DFT results

When a Si atom (bonded to 4 O at 1.58 to 1.80 Å; 2.7 Å from the defect's centre; 3.3 Å into the amorphous SiO2 from the interface) at an O vacancy (charge +2; 5.2 Å into the amorphous SiO2 from the interface) in a stack of SiO2/Si3N4 stack is calculated with PBEsol ΔSCF on HSE06 geometries (remark: atoms' shifts narrowly missed their lab check; one small model of the interface; the frozen core made Si's shifts 12% too large in test molecules; includes this model's interface dipole), the final-state contribution to the Si 2p core-level shift relative to the mean line inside defect-free amorphous Si3N4 is 0.74 eV.